DFT results

GGA-PBE run on RuCoSi2, (100) thin film, ≈9 Å thick, Ru → Pt substitution at the outermost Ru sites finished: magnetization M = 0.15 μB/atom
LDA run on CdI2-type FeI2, isolated sheet, 1 monolayer finished: magnetization M = 1.33 μB/atom